Calculated properties

HSE06 run on NbPd9Ag2 (space group P4/mmm), In substituting for Pd (site 1 of 4), 1 in 18 finished: substitution energy E_sub = 0.45 eV
OFR2 run on Co6GaAl5 intermetallic (space group No. 65), (010) slab, 18.0 Å slab finished: theoretical band gap Eg = 0.00 eV